Computed values

ordered InP0.5Sb0.5(110) surface (space group I-42d), 4.4 Å film by HISS => calculated band gap 2.30 eV
Mg4MnSTe4(100) surface (space group I-4), 19.7 Å film by GGA-PBEsol => calculated band gap 0.92 eV
Zr2TiAl (space group Fm-3m), (110) surface, 7.2 Å film by HSE => calculated band gap 0.00 eV
Nb2WSi3Ge3 (space group C2) by AM05 => calculated band gap 0.00 eV